DFT results

Formula; Space group; System; Functional; Remark; Defect formation energy E^f for a mid-gap Fermi level [eV]
β-tellurium(IV) oxide; #61; oxygen self-interstitial, growth conditions giving the lowest defect formation energy; r2SCAN+rVV10 with HSE06 band edges; further charges may be stable; 1.62
TlCd(NO2)3; R3; interstitial Cd, in equilibrium with the phases into which the crystal would decompose; r2SCAN with HSE06 band edges; further charges may be stable; 3.42
rhombohedral indium(II) sulfide; #160; hydrogen interstitial, growth conditions giving the lowest defect formation energy; r2SCAN+rVV10 with HSE06 band edges; -; 1.44
BaAu2O4; I41/a; O vacancy, in equilibrium with the phases into which the crystal would decompose; r2SCAN with HSE06 band edges; -; 1.36
delta-strontium metasilicate; -; vacant silicon site, 2i site at (0.38, 0.66, 0.71), under the growth conditions most favorable for the defect; r2SCAN with HSE06 band edges; further charges may be stable; 3.71
orthorhombic germanium diphosphide; #55; nitrogen at the phosphorus position, lattice site 4h, frac. coords 0.05 0.9 0.5, in the growth limit where the defect forms most readily; r2SCAN+rVV10 with HSE06 band edges; -; 1.38
monoclinic Ca2PtSnO6; #14; vacant platinum site, growth conditions giving the lowest defect formation energy; r2SCAN with HSE06 band edges; further charges may be stable; 5.12
tetragonal Ag2MgSnS4; #111; fluorine at the sulfur position, growth conditions giving the lowest defect formation energy; r2SCAN with HSE06 band edges; further charges may be stable; 1.61